| formula | space group | case | functional | remark | result |
|---|---|---|---|---|---|
| K2NiF4-type Sr<sub>2</sub>MoO<sub>4</sub>(001) surface | - | O termination above Sr | r2SCAN | - | change in distance of the outermost O atoms from the slab midplane on relaxation -0.01 Å |
| AgIn(Te<sub>1−x</sub>S<sub>x</sub>)<sub>2</sub> (x = 0.625) | I-42d | randomly substituted solid solution | r2SCAN+rVV10 | - | ΔE<sub>f</sub> -0.4 eV per atom |
| trigonal Cu<sub>2</sub>Al<sub>3</sub>(11-20) surface | P-3m1 | Cu<sub>2</sub>Al<sub>3</sub> termination above Cu<sub>2</sub>Al<sub>3</sub> | r2SCAN | - | half the trace of the surface stress tensor (tensile positive) 3.4 N/m |
| SrLaRh4 | F-43m | (100) surface, ending in half a plane of La over 2 Rh | r2SCAN | - | half the trace of the surface stress tensor (tensile positive) 0.8 N/m |
| tetragonal stannous oxide | P4/nmm | interstitial Cl diffusion, singly negative | r2SCAN | - | E<sub>mig</sub> within the (0 0 1) plane 0.07 eV; upper limit of the migration energy for three-dimensional diffusion 1.27 eV |
| defect chalcopyrite HgAl<sub>2</sub>Se<sub>4</sub> | - | interstitial Se | r2SCAN with HSE06 band edges | - | ZPL (e⁻ capture at q = +1) 1.28 eV; Franck–Condon shift for electron capture at charge +1 0.39 eV; peak emission energy E<sub>em</sub> for electron capture at charge +1 (if radiative) 0.89 eV; PL band width W(300 K) for electron capture by the +1 state 0.35 eV |
| monoclinic ordered AgAlTe<sub>1.5</sub>S<sub>0.5</sub> | C2 | S antisite on the Al site | HSE06 | - | (2−/1−) charge transition level above the VBM 1.50 eV; (2−/1−) charge transition level below the CBM 0.65 eV; (3−/2−) charge transition level above the VBM 1.74 eV; (3−/2−) charge transition level below the CBM 0.41 eV |
| orthorhombic BaNi<sub>2</sub>Si<sub>2</sub> | Cmcm | neutral Ni vacancy, Ni-rich | r2SCAN | - | formation energy before geometry optimization 1.91 eV; Δμ<sub>tot</sub> 0.0 Bohr magnetons |
| hexagonal Ti<sub>2</sub>Sn(10-10) surface | P6<sub>3</sub>/mmc | a half layer of Ti termination above TiSn | r2SCAN | - | change in distance of the outermost Ti atoms from the slab midplane on relaxation -0.43 Å |
| silicon | - | migration of the O<sub>Si</sub>–V<sub>Si</sub> pair, doubly negative | CCSD(T) embedded in RPA+ | In HSE06 the form with 2 unpaired electrons is 0.09 eV lower, and its own barrier is 1.96 eV; HSE06's gap at that k-point is only 0.34 eV in one structure, and the RPA is unsure at small gaps; The program warned of gap_may_close; The program warned of embedding_orbital_count_uncertain and gap_may_close; this method missed its lab check | three-dimensional diffusion barrier 1.57 eV |
| majindeite (Mg<sub>2</sub>Mo<sub>3</sub>O<sub>8</sub>) | - | self-trapped hole (STH) | r2SCAN | - | E<sub>ST</sub> 0.61 eV; level energy relative to the VBM (E − E<sub>VBM</sub>) 1.34 eV; strain energy of the distorted lattice 0.73 eV; hopping barrier 0.24 eV |
| rock-salt potassium hydride | - | interstitial H, in equilibrium with the phases into which the crystal would decompose | r2SCAN with HSE06 band edges | further charges may be stable | formation energy ΔE<sub>f</sub> with the Fermi level at the center of the bandgap 1.15 eV |
| monoclinic ordered TiTe<sub>0.5</sub>S<sub>1.5</sub> | Pm | - | r2SCAN+rVV10 | - | average volume per atom 22 Å^3/atom |
| orthorhombic LaPtGa(001) surface | Pnma | Ga termination above Pt | r2SCAN | - | half the trace of the surface stress tensor (tensile positive) 1.0 N/m |
| orthorhombic La<sub>4</sub>C<sub>2</sub>Br<sub>5</sub>(011) surface | Immm | a half layer of Br termination above Br and La | r2SCAN+rVV10 | - | half the trace of the surface stress tensor (tensile positive) 0.2 N/m |
| cubic Sc<sub>2</sub>Ni(111) surface | Fd-3m | 3 Sc termination above Ni | r2SCAN | - | work function φ 3.0 eV |
| monoclinic CaP<sub>4</sub>O<sub>11</sub>(001) surface | P2<sub>1</sub>/c | a half layer of O termination above a half layer of O and 2 O, from the bulk band edges | r2SCAN | - | CBM depth below vacuum 2.6 eV |
| tetragonal copper cadmium germanium selenide(001) surface | - | a half layer of Cu termination above 2 Se | r2SCAN | - | half the trace of the surface stress tensor (tensile positive) 0.1 N/m |
| tetragonal AgCuAl<sub>2</sub>S<sub>4</sub> | I-42m | neutral S vacancy, S-rich | r2SCAN | - | formation enthalpy 3.1 eV |
| monoclinic Ba<sub>2</sub>SrWO<sub>6</sub> | C2/m | K on the Ba site | r2SCAN with HSE06 band edges | - | (1−/0) charge transition level above the VBM 1.09 eV; (1−/0) charge transition level below the CBM 3.21 eV |
| wurtzite-stannite Cu<sub>2</sub>HgSiS<sub>4</sub> | - | Cu antisite on the Hg site | r2SCAN with HSE06 band edges | - | (1−/0) charge transition level above the VBM 0.07 eV; (1−/0) charge transition level below the CBM 1.57 eV |
| tetragonal Cu<sub>2</sub>BeSiTe<sub>4</sub> | I-42m | Cu vacancy, in the growth that favours it most | r2SCAN+rVV10 with HSE06 band edges | - | formation energy ΔE<sub>f</sub> with the Fermi level at the center of the bandgap -0.03 eV |
| Li2CaGeO4 | I-42m | Ge on Li's site | HSE06 | - | (1+/3+) charge transition level above the VBM 2.77 eV; (1+/3+) charge transition level below the CBM 3.41 eV; (0/1+) charge transition level above the VBM 5.01 eV; (0/1+) charge transition level below the CBM 1.17 eV; (3−/2−) charge transition level above the VBM 5.62 eV; (3−/2−) charge transition level below the CBM 0.56 eV |
| Sr4Te3Se | P2/c | (010) surface, ending in Sr2TeSe over Sr2Te2 | r2SCAN+rVV10 | - | E − E<sub>VBM</sub> of occupied surface states 0.24 eV; half the trace of the surface stress tensor (tensile positive) 0.5 N/m |